DFT (PBE) predicts that Ba2InBSe5 [Pmc2_1, no. 26] has a density of 4.80 g/cc, a decomposition energy ΔE_d (compound minus competing phases) of 22 meV per atom and a cohesive energy E_c of 3.97 eV per atom.
PBEsol+DMFT at 600 K with a fixed double counting, paramagnetic gives Fe4Co3Ir [Im-3m, no. 229] (double counting: fixed, kelvin: 600) a DMFT gap in the paramagnetic phase of 0.0 eV, a largest long-lived local moment along one axis in paramagnetic DMFT of 2.5 μ_B and a maximum instantaneous local moment along a single axis (DMFT) of 2.75 μ_B.